Simulation summary

1. tetragonal AlNTa [#129]: hybrid DFT (HSE06) (remark: doubtful: it includes the strain energy of another functional's geometry) formation energy per atom -0.66 eV per atom
2. monoclinic Co2Ni3Pd3 [#6]: rev-vdW-DF2 net spin moment 0.84 μB per atom
3. tetragonal HgPbTe3Zn [#107], under an applied pressure of 3 GPa: OFR2 DOS near E_F (about ±0.2 eV) 0.464 states/eV per atom
4. Sn2SeTe [Pmn21]: rev-vdW-DF2 formation energy per atom -0.37 eV per atom
5. monoclinic C6H6N2O4Se [#9]: HSE06+D3 cell volume per atom 10.6 A^3/atom
6. cubic Co4CuSe8 [#216], +1% (111) biaxial strain: SCAN computed band-gap energy 0.00 eV
7. tetragonal Ba3Ir4LaTa4 [#107], fixed Ba3SrTa4Ir4 cell: DFT (r2SCAN) mean nearest-neighbor separation 2.890 Å, La-site bond length averaged over the 14 nearest neighbours 3.697 Å
8. cubic CS2 [#205], +0.8% (001) biaxial strain: HSE06+D3 computed band-gap energy 4.42 eV
9. tetragonal NbPd12Sb2Zr [#139]: rev-vdW-DF2 DOS near E_F (about ±0.4 eV) 0.514 states/eV per atom
10. tetragonal HgNi2Sc3 [#123]: PET-OMat-S (machine-learned potential) (remark: without LO-TO splitting) highest optical phonon frequency at Γ 253 cm-1
11. rhombohedral AsInPSb [#160], under an applied pressure of 1 GPa: hybrid DFT (HSE06) DOS near E_F (about ±0.2 eV) 0.103 states/eV per atom
12. Li4Sr4As3P [Pm], at 3 GPa: hybrid DFT (HSE06) lattice parameter a 7.443 Å, lattice parameter b 4.420 Å, unit-cell edge length c 7.777 Å, volumetric mass density 4.115 g cm⁻³, mean nearest-neighbor separation 2.754 Å, shortest As nearest-neighbour distance 2.613 Å